| compound | space group | experiment | functional | remark | result |
|---|---|---|---|---|---|
| Ti$_{6}$NiC$_{4}$ | Cmcm | - | r2SCAN | - | unscreened Drude plasma frequency ħω_p 2.81 eV; lowest bare plasma energy over all polarisations 1.60 eV; lowest plasmon frequency 11.73 eV; solar absorptance of an opaque sample 47 %; luminous transmittance of a 10 nm thick film 27 %; bandwidth of hyperbolic dispersion 0.00 eV |
| PSeCl$_{9}$ | Ima2 | - | r2SCAN+rVV10 | - | P–Cl nearest-neighbor distance 1.94 angstrom; Se–Cl nearest-neighbor distance 2.20 angstrom |
| La2Pt3Si | Pmm2 | - | r2SCAN | - | avg. Bader charge (La) 1.68 e; avg. Bader charge (Pt) -1.32 e; avg. Bader charge (Si) 0.60 e |
| PdTeIBr | P-1 | - | r2SCAN+rVV10 | - | in-plane electron mass 0.55 m_0; m$_{e}$* (DOS) 0.76 m_0; conduction band effective density of states N$_{c}$ at room temperature 1.7e+19 cm^-3; splitting between the lowest and second-lowest conduction bands 0.10 eV; hole effective mass m$_{h}$* 0.99 m_0; in-plane m$_{h}$* 0.99 m_0 |
| K$_{3}$Bi(PO$_{4}$)$_{2}$ | P2$_{1}$/m | - | r2SCAN | - | 3p orbital population per K atom (occupied states) 6.0; centroid of the occupied K 3p PDOS (E$_{VBM}$ = 0) -11.40 eV; 6s orbital population per Bi atom (occupied states) 1.9; centroid of the occupied Bi 6s PDOS (E$_{VBM}$ = 0) -7.79 eV; 6p orbital population per Bi atom (occupied states) 1.2; centroid of the occupied Bi 6p PDOS (E$_{VBM}$ = 0) -4.49 eV |
| TlMnVS$_{3}$ | Cmcm | - | r2SCAN | - | max. atomic-sphere spin moment m$_{s}$ 3.65 μB; energy of the lowest competing magnetic order relative to the lowest altermagnetic order -105 meV per magnetic atom |
| Mg$_{3}$Cu$_{2}$Ga$_{9}$ | Immm | - | r2SCAN | - | unscreened Drude plasma frequency ħω_p 6.06 eV; lowest bare plasma energy over all polarisations 5.26 eV; lowest plasmon frequency 14.18 eV; localized surface plasmon resonance quality factor −ε$_{1}$/ε$_{2}$ at 633 nm 0.43; solar absorptance of an opaque sample 27 %; luminous transmittance of a 10 nm thick film 11 % |
| Na$_{2}$UPuSe$_{4}$ | P2/m | - | r2SCAN+rVV10 | - | J$_{s}$ 0.44 T; spin polarization at the Fermi level 100 % |
| MnRh$_{6}$Ir | P4/mmm | - | r2SCAN | - | ρλ figure of merit along the worst transport axis 8.24 ×10⁻¹⁶ Ω m² |
| Tl$_{2}$PdCl$_{4}$ | P4/mmm | - | HSE06 | - | calculated E$_{gap}$ 1.9 eV |
| Ag$_{3}$BiS$_{3}$ | R3c | - | r2SCAN | - | stiffness coefficient c$_{11}$ 52.5 GPa; stiffness coefficient c$_{12}$ 30.1 GPa; stiffness coefficient c$_{13}$ 26.8 GPa; stiffness coefficient c$_{33}$ 32.1 GPa; stiffness coefficient c$_{44}$ 11.5 GPa; stiffness coefficient c$_{14}$ 0.4 GPa |
| Bi2O2(TeO3) | Aem2 | density = 7.78 g/cm³ (smirnite, specific gravity) | r2SCAN+rVV10 | - | G 30.6 GPa; modulus of elasticity 77.3 GPa; transverse contraction ratio 0.26; ρ$_{calc}$ 7.97 g/cm3; hydrostatic bulk modulus 54.0 GPa; universal anisotropy index A^U 0.15 |
| Al(NH$_{3}$)$_{2}$F$_{3}$ | C2/m | - | r2SCAN+rVV10 | - | electric field gradient V$_{zz}$ at Al 3.02 ×10²¹ V/m²; asymmetry parameter η of the Al EFG tensor 0.11; Al quadrupolar coupling magnitude 10.7 MHz; highest nuclear quadrupole resonance frequency of aluminum 3.20 MHz; electric field gradient V$_{zz}$ at N -5.27 ×10²¹ V/m²; asymmetry parameter η of the N EFG tensor 0.14 |
| Ti$_{2}$ZnN MAX phase | - | - | r2SCAN | - | ρλ figure of merit along the worst transport axis 26.9 ×10⁻¹⁶ Ω m² |
| CaAl6 | P4/nbm | - | r2SCAN | - | cell volume per atom 20 Å³ per atom |
| Sr$_{2}$Ag$_{3}$In$_{4}$Ga | P-4m2 | - | r2SCAN | - | ρλ figure of merit along the worst transport axis 26.0 ×10⁻¹⁶ Ω m² |
| Y2VMoSi2C | Cm | - | r2SCAN | - | average interband ε₂ between 800 and 2500 nm 26 |
| Rh2VGa | I4/mmm | - | r2SCAN | metallic, and in good metals electrons carry most of the heat | B/G 2.55; longitudinal wave speed c$_{L}$ 5.90 km/s; transverse sound velocity 3.00 km/s; mean acoustic wave velocity 3.36 km/s; θ$_{Debye}$ 419 K; κ$_{min}$ 1.2 W/(m·K) |
| Au$_{2}$Bi | I4/mmm | - | r2SCAN | - | g(E$_{F}$) 0.34 per eV per atom |
| LaIn$_{6}$Bi | Cmmm | - | r2SCAN | - | DOS(E$_{F}$) (with SOC) 0.50 per eV per atom |
| Mg$_{3}$Cu$_{2}$Al$_{7}$ | R-3m | - | r2SCAN | - | G 34.3 GPa; modulus of elasticity 89.9 GPa; transverse contraction ratio 0.31; ρ$_{calc}$ 3.14 g/cm3; hydrostatic bulk modulus 78.4 GPa; universal anisotropy index A^U 0.57 |
| MgAl4O7 | C2/c | - | r2SCAN | - | stiffness coefficient c$_{44}$ 85.6 GPa; stiffness coefficient c$_{55}$ 75.2 GPa; stiffness coefficient c$_{66}$ 37.6 GPa; stiffness coefficient c$_{15}$ 13.7 GPa; stiffness coefficient c$_{25}$ 8.8 GPa; stiffness coefficient c$_{35}$ -37.1 GPa |
| CaVNiAs$_{2}$ | I-4m2 | - | r2SCAN | - | volume dependence of the magnetic moment, ∂ln m/∂ln V 1.00; hydrostatic bulk modulus 68.8 GPa |
| TiAl3-type Pd3In | I4/mmm | - | r2SCAN | - | cell volume per atom 16 Å³ per atom |
| La2CuZnO6 | R-3 | - | r2SCAN | - | volume dependence of the magnetic moment, ∂ln m/∂ln V 0.06; hydrostatic bulk modulus 167 GPa |
| BiCoSe | Pmn2$_{1}$ | - | r2SCAN | - | volume dependence of the magnetic moment, ∂ln m/∂ln V 9.24; hydrostatic bulk modulus 82.7 GPa |
| ordered Mg$_{0.5}$Hg$_{0.5}$Te | P3m1 | - | r2SCAN+rVV10 shifted to the HSE06 gap | - | calculated absorption edge offset above E$_{g}$ 0.07 eV; direct absorption edge (α = 10 μm⁻¹) 1.98 eV; 589 nm absorption coefficient due to k-conserving transitions 16 per μm; ideal solar cell efficiency for a 0.5 μm thick absorber with direct absorption only 29.5 % |
| CsRaPSe$_{4}$ | P2$_{1}$/m | - | r2SCAN+rVV10 | - | cell volume per atom 34 Å³ per atom |
| Ti4AlC2As | P-6m2 | - | r2SCAN | - | cell volume per atom 14 Å³ per atom |
| Zr$_{6}$Bi$_{2}$As | P-62m | - | r2SCAN | - | stiffness coefficient c$_{11}$ 170 GPa; stiffness coefficient c$_{12}$ 92.9 GPa; stiffness coefficient c$_{13}$ 79.5 GPa; stiffness coefficient c$_{33}$ 164 GPa; stiffness coefficient c$_{44}$ 61.7 GPa |
| LiTl$_{2}$SbS$_{4}$ | I-4 | - | r2SCAN+rVV10 | - | cell volume per atom 26 Å³ per atom |
| Ca$_{2}$La$_{2}$PdPt$_{2}$ | C2/m | - | r2SCAN | - | bandwidth of hyperbolic dispersion 0.00 eV; average interband ε₂ between 800 and 2500 nm 31 |